Simulation summary

Within r2SCAN+rVV10, Ge2BiSbTe5 (R3m) (remark: doubtful: the gap is so narrow that the bands may be inverted) is found to have a m$_{e}$* of 0.19 m_0. Within PBE, Zn$_{3}$PbSeSTe$_{2}$ (No. 8) is found to have a m$_{e}$* of 0.29 m_0. Within PBE, hexagonal InGaO3 (P63/mmc) (-2% biaxial strain in the (0001) plane) is found to have a m$_{e}$* of 0.21 m_0. ordered Mg$_{0.5}$Hg$_{0.5}$S (No. 160) was studied in revPBE+D3(BJ), where its m$_{e}$* equals 0.13 m_0. Within r²SCAN, ordered Sr$_{0.5}$Ba$_{0.5}$HfO$_{3}$ (No. 123) is found to have a m$_{e}$* of 0.48 m_0. Within vdW-DF-cx, Pb4Sb2S5Te2 (R-3m) (-1.6% uniaxial strain along [1-100]) (remark: doubtful: the gap is so narrow that the bands may be inverted) is found to have a m$_{e}$* of 0.10 m_0. ordered W$_{0.5}$Mo$_{0.5}$Se$_{2}$ (No. 187) (-0.8% (0001) biaxial strain) was studied in TASK, where its m$_{e}$* equals 0.50 m_0. Within WC, hexagonal MgCsCl$_{3}$ is found to have a m$_{e}$* of 0.38 m_0.